{"formula": "Zn diffusion in fcc Ir (bulk)", "xc": "RPBE", "remark": "the same calculation in r2SCAN missed its lab check", "energy of the substitutional Zn above the most stable state of Zn there [eV]": 0.00, "energy of the pair of substitutional Zn and a vacancy on Ir sites above the most stable state of Zn there [eV]": 1.54}
{"formula": "grain-boundary diffusion of Zn along the (20-21)[1-210] symmetric tilt boundary of hcp Ru", "xc": "RPBE", "remark": "the same calculation in r2SCAN missed its lab check", "energy of the substitutional Zn above the most stable state of Zn there [eV]": 0.00, "energy of the pair of substitutional Zn and a vacancy on Ru sites above the most stable state of Zn there [eV]": 1.61}
{"formula": "zinc diffusing through bulk rhodium", "xc": "DFT (PBEsol)", "remark": "the same calculation in r2SCAN missed its lab check", "energy of the substitutional Zn above the most stable state of Zn there [eV]": 0.00, "energy of the pair of substitutional Zn and a vacancy on Rh sites above the most stable state of Zn there [eV]": 2.00}